Calculated properties

[transition-state theory on RPBE//r2SCAN+rVV10] β-Si3N4 (0001) surface with NH2 and NH densities of 6.0 and 6.0 nm⁻², respectively, reaction N-WCl4* + N2H4 → N-WCl3(NHNH2)* + HCl (co-reactant's ligand exchange; following N-H* + WCl5 → N-WCl4* + HCl; the grafted W is bonded to one N of the surface; one surface proton has also moved), 1.50 nm² cell (remark: r2SCAN+rVV10 missed its lab check on barriers; a lower path may exist; this method's largest rise lies between other states): log rate (base 10, s⁻¹ per free site) with the gas at 1 Torr as the initial state, at 200 °C = -4.3, log rate (base 10, s⁻¹ per free site) with the gas at 1 Torr as the initial state, at 300 °C = -3.2, log rate (base 10, s⁻¹ per free site) with the gas at 1 Torr as the initial state, at 400 °C = -2.4, base-10 logarithm of the rate constant (s⁻¹) at 100 °C, with the adsorbed state as the initial state = 1.1, base-10 logarithm of the rate constant (s⁻¹) at 200 °C, with the adsorbed state as the initial state = 3.7, base-10 logarithm of the rate constant (s⁻¹) at 300 °C, with the adsorbed state as the initial state = 5.4
[PBEsol on r2SCAN geometries] TaN (tantalum nitride) [P-6m2, no. 187], Ir diffusing by the vacancy mechanism, on N's site, paired with a vacancy of N (remark: not checked against measurements): Eb(solute–vacancy), with Eb > 0 for attraction = 1.29 eV
[r2SCAN with half a core hole] amorphous In-Ga-Zn oxide (In:Ga:Zn = 2:1:2), O atom (of those within 4 Å) whose 1s level changes most at an O vacancy (charge 0) (remark: such values missed their lab check; a learned potential made the glass; some sites may ionize in a larger cell; some sites include a lasting rearrangement of the glass): spectral center of mass of the oxygen K-edge XAS within 528–548 eV, after 1 eV broadening and alignment to the measured ZnO peak, mean over the 5 oxygen sites whose bonded neighbors are 2 indium, 1 gallium and 1 zinc = 538.49 eV, centre of gravity of the oxygen K-edge absorption spectrum in the range 528–548 eV (broadened by 1 eV, calibrated to the experimental ZnO peak), mean for the 3 sites with 1 In and 2 Ga nearest neighbours = 538.92 eV, O K-edge XAS onset shift vs. the same atom without the defect (mean of 27 sites) = -0.32 eV, displacement of the oxygen K-edge absorption threshold energy from the same atom's defect-free value, minimum over 27 sites = -1.46 eV
[r2SCAN+rVV10//rev-vdW-DF2] elementary step CHCNH* + * → CCNH* + H* on Pt(111) (remark: the same calculation in rev-vdW-DF2 missed its lab check): activation energy (Ea) relative to the adsorbed reactant state = 0.74 eV
[ωB97M-V/SMD//B3LYP-D4] aqueous cleavage of the Si-Si bond of Si(NH2)3-SiH3 (a cluster model of silicon-rich nitride) by water, 3 further explicit waters, in pure water, associative path (remark: this method missed its lab check; the change with temperature is unreliable): activation free energy at 80 °C (largest rise from the reactants or any earlier minimum) = 82.2 kJ/mol, decadic logarithm of the Eyring–Polanyi rate per bond in s⁻¹ at 80 °C in neat water = 0.7, activation free energy at 160 °C (largest rise from the reactants or any earlier minimum) = 95.6 kJ/mol, decadic logarithm of the Eyring–Polanyi rate per bond in s⁻¹ at 160 °C in neat water = 1.4
[r2SCAN] monoclinic hafnia, substitutional Si impurity at the Hf site (SiHf) (remark: this charge state isn't settled): shortest Si–O bond length, q = +4 = 1.69 Å, magnitude of the Si displacement from its lattice site for defect charge +4 = 0.57 Å
[r2SCAN] Si vacancy with added 3 H near the interface of pseudomorphic Si0.75Ge0.25 on Si(001), 3.4 Å into the Si from interface 1 (remark: one site in one model; not checked against measurements): binding energy (positive if bound) relative to 3 separate atoms of interstitial H 6.8 Å into the Si (Fermi level at mid-gap of Si0.75Ge0.25) = 6.98 eV, binding energy (positive if bound) relative to 3 separate atoms of interstitial H 6.8 Å into the Si (Fermi level at the CBM of Si0.75Ge0.25) = 5.87 eV
[r2SCAN+rVV10] a bilayer of SnSSe (S-Sn-Se from the bottom) on SnSe2 in AbC BcA stacking, sites lettered from the bottom, anions in capitals, strained to a common lattice (remark: not checked against measurements): calculated band-gap energy = 0.71 eV
[r2SCAN] amorphous Ga2O3, O atom (bonded to 3 Ga; 2.86 Å from the defect) at interstitial H (charge -1; as H on metal; nearest metals Ga at 1.6 Å, Ga at 2.0 Å, Ga at 3.1 Å, Ga at 3.6 Å and Ga at 3.6 Å) (remark: not checked against measurements; a learned potential made the glass; usually not the lowest form at this charge; without the cell's charged background, about 0.2 eV higher per unit of positive charge; with the core hole its sign may differ): initial-state ΔBE(O 1s) vs. the O mean in the defect-free film = -0.01 eV, initial-state contribution to the O 1s binding energy shift, referenced to the same atom with no defect present = 0.01 eV
[r2SCAN + one-dimensional multiphonon theory with HSE06 coupling] diamond cubic Si [Fd-3m], Ga on Si's site next to interstitial Ni, net spin 1 μB at charge 0 and 0 μB at charge -1 (remark: other routes probably dominate; depends on where the coupling is taken; such values missed their lab check badly, and real capture can be far faster): direct nonradiative multiphonon electron capture cross section at room temperature, initial charge state 0 = 3e-21 cm²
[rev-vdW-DF2//r2SCAN+rVV10] Ru(10-10) whose terrace holds 4.4 F atoms per nm², etch step *RuF4 + *F → RuF5(g) (the Ru is an adatom, and takes F from the terrace), 0.92 nm² cell (remark: not checked against measurements; a structure isn't fully relaxed; its electronic state is in doubt; other bonds change too; r2SCAN+rVV10's magnetism here may be an artefact; the open-shell product is less sure): overall activation energy with desorption included, taken as the largest climb from any state to a later one = 5.51 eV
[r2SCAN] SiC (silicon carbide) [P63mc, no. 186], wurtzite structure, in tension along [2-1-10], other stresses relaxed: stored elastic energy at 15% elongation = 278.1 meV atom⁻¹, stored elastic energy at 17.5% elongation = 359.9 meV atom⁻¹, stored elastic energy at 20% elongation = 446.7 meV atom⁻¹, stored elastic energy at 22.5% elongation = 536.8 meV atom⁻¹, stored elastic energy at 25% elongation = 628.7 meV atom⁻¹, stored elastic energy at 27.5% elongation = 721.2 meV atom⁻¹
[LAK on r2SCAN geometries] GaAs (F-43m) with Ca on 3.12% of the Ga sites (6.9×10²⁰ cm⁻³), periodic array of neutral dopants, at the undoped r2SCAN lattice, no spin-orbit coupling (remark: not checked against measurements): conduction band energy at the L point with respect to the CBM in the pristine host = 0.269 eV, doping-induced shift of the L valley relative to the conduction band edge = 0.024 eV
[r2SCAN+rVV10//rev-vdW-DF2] solid Os(C9H5F3N3)2(CO)2 (C9H5F3N3 has SMILES FC(F)(F)c1cc(-c2ccccn2)[n-]n1), molecular crystal, space group P2/c, 4 formula units per primitive cell, an ordered model of a disordered crystal (remark: the same calculation in rev-vdW-DF2 missed its lab check on differences between like compounds): vibrationless sublimation energy Δ_subE at 0 K = 173.2 kJ/mol, ΔH_subl at T = 298 K = 168.4 kJ/mol
[r2SCAN] amorphous In2O3, In atom (bonded to 4 O; to 5 O without the defect; 2.30 Å from the defect) at an O vacancy (charge 0; the missing O was bonded to 4 In; nearest metals In at 1.9 Å, In at 2.1 Å, In at 2.3 Å, In at 2.8 Å and In at 3.9 Å) (remark: such values missed their lab check, which had only other elements; a learned potential made the glass; the structure isn't a minimum in HSE06; it may ionize in a larger cell): ¹¹⁵In nuclear quadrupole coupling constant (C_Q) = -224 MHz, η (EFG) = 0.03
[r2SCAN with half a core hole] indium zinc oxide (amorphous, 1 In per 2 Zn), O atom (neighbours Zn at 1.94 Å (which has 4 O), Zn at 1.98 Å (4 O), Zn at 2.00 Å (4 O), In at 2.16 Å (6 O)), defect-free, quenched sample 3, 1 eV broadening, energy scale calibrated to ZnO's measured peak (remark: not checked against measurements; a learned potential made the glass): cross section at the 1st of 3 maxima in the O K-edge NEXAFS spectrum = 1.11 Mb, O K-edge XANES peak height (absolute cross section, 2nd of 3 peaks) = 1.01 Mb, O K-edge absorption cross section at the 3rd of 3 peaks = 0.51 Mb